- C2 Nb1 Ta1 (#160), (11-20) surface plane, d_slab = 9.3 Å: r²SCAN theoretical band gap 0.0 eV
- Ba2 Lu4 O9 Sr1 (#155): r²SCAN hole mass (harmonic mean over directions) 1.044 m_e, energy of mixing from Ba3Lu4O9 and Sr3Lu4O9 in the R32 structure 14.18 meV/atom
- post-perovskite NaCoF3: HSE magnetic moment 0.6 μB per atom
- Ga6 Hf1 Zr1 (#123), Sn incorporated on the Ga sublattice (Sn_Ga) (next to 8 Ga and 4 Hf), substitution level 1/24: LDA density of states within about 0.4 eV of the Fermi level 0.421 states/eV per atom
- Co1 Si1 Sr1 (#129), neutral interstitial N (N_i), pure-element reservoirs, 24-atom supercell: r²SCAN+SOC formation energy -1.7 eV
- niobium gallium carbide MAX phase, Zr incorporated on the Nb sublattice (Zr_Nb), substitution level 1/16: GGA-PBEsol density of states within about 0.4 eV of the Fermi level 0.393 states/eV per atom
- Sc2S3, sheet: TASK theoretical widest gap near the Fermi level 2.929 eV, theoretical gap between filled and empty levels 2.929 eV
- Au1 Ga2 Pt1 (#164): MACE-MPA-0 (machine-learned potential) bulk modulus 92 GPa
- Fe3Co3Pt (I4mm): r²SCAN magnetic moment 2.1 μB per atom
- Br4 Cl2 Cs2 Po1 (#139): vdW-DF-cx theoretical widest gap near the Fermi level 2.776 eV, theoretical gap between filled and empty levels 2.776 eV
- Ag2 Ti1 (#191), (10-11) surface plane, d_slab = 8.9 Å: HSE density of states within about 0.2 eV of the Fermi level 0.712 states/eV per atom
- Cr1 O8 Sb1 Sc2 (#65): PBEsol+DMFT largest lasting moment of a d shell in the paramagnet 1.126 μB, largest instantaneous moment of a d shell 1.859 μB
- Hf1 In4 Pd5 (#123): GGA-PBEsol formation energy -0.6 eV per atom
- chalcopyrite cadmium tin arsenide, In incorporated on the Sn sublattice (In_Sn), substitution level 1/8: BLYP (remark: doubtful: it includes the strain energy of another functional's geometry) substitution energy 0.2 eV
- P1 Sb2 Y3 (#139), (100) surface plane, d_slab = 10.5 Å: HLE17 theoretical band gap 0.0 eV
- Pd1 Sc2 Si2 (#127), (100) surface plane, d_slab = 6.3 Å: GGA-PBEsol density of states within about 0.2 eV of the Fermi level 0.754 states/eV per atom
- L12 FePd3 (Pm-3m), Bi substituting for Pd, 1 in 24: GGA-PBEsol density of states within about 0.4 eV of the Fermi level 1.027 states/eV per atom, spin polarisation near the Fermi level -58.52 %, largest spin moment on one atom 3.336 μB
- Al5 Co1 Ni1 Ru3 (#99), (110) surface plane, d_slab = 4.2 Å: LDA (remark: doubtful) work function 4.8 eV
- Co4 Fe4 Ni4 Pd3 Pt1 (#12): HSE density of states within about 0.4 eV of the Fermi level 0.310 states/eV per atom, spin polarisation near the Fermi level -38.57 %, largest spin moment on one atom 3.384 μB
- defect chalcopyrite ZnGa2Se4 (I-4), Bi substituting for Zn, 1 in 5: GGA-PBEsol net spin moment of the cell 0.926 μB, largest spin moment on one atom 0.197 μB
- Al2 Ga1 N2 P1 (#5): rMS-RPBEl theoretical band gap 0.0 eV
- N3 O2 Zr8 (#12): WC density of states within about 0.4 eV of the Fermi level 0.528 states/eV per atom
- Al8 As1 Sb7 (#156), Sn incorporated on the Sb sublattice (Sn_Sb) (site 2 of 7), substitution level 1/21: HSE theoretical widest gap near the Fermi level 0.558 eV, theoretical gap between filled and empty levels 0.000 eV
- Hf3 Si2 (#127), Ga incorporated on the Hf sublattice (Ga_Hf) (4-fold site), substitution level 1/18: GGA-PBEsol density of states within about 0.4 eV of the Fermi level 0.571 states/eV per atom
- Bi2 F8 Zn1 (#12): WC (remark: doubtful: it includes the strain energy of another functional's geometry) formation energy -2.4 eV per atom
- Zr3Ti3CoS2 (P-62m): GGA-PBEsol formation energy -1.0 eV per atom
- Ni1 Pt2 Zn1 (#139): TM (remark: doubtful: it includes the strain energy of another functional's geometry) formation energy -0.3 eV per atom
- zinc-blende CdTe (F-43m), Pt substituting for Cd, 1 in 16: CAM-B3LYP (remark: doubtful) theoretical widest gap near the Fermi level 2.773 eV, theoretical gap between filled and empty levels 2.773 eV, net spin moment of the cell 2 μB, largest spin moment on one atom 0.796 μB; vs observed: undoped CdTe (zincblende, F-43m): band gap = 1.43 eV (298 K)
- Ca2 N1 Sr1 Zn1 (#47), O incorporated on the N sublattice (O_N), substitution level 1/6: r²SCAN substitution energy -4.1 eV
- Ni6 Sb1 Si1 (#123), Cu incorporated on the Si sublattice (Cu_Si), substitution level 1/4: HSE substitution energy 2.0 eV
- CoPdZn6 (P4/mmm), neutral Co vacancy, 32-atom cell, from the pure elements: GGA-PBEsol formation energy 0.3 eV
- Ge5 La8 Sn1 (#82), Si incorporated on the Ge sublattice (Si_Ge) (site 1 of 2), substitution level 1/10: r²SCAN lattice constant a 9.474 Å, lattice constant c 9.458 Å, mean distance from the doped site to its 8 nearest neighbours 3.260 Å, change in volume per atom -0.171 %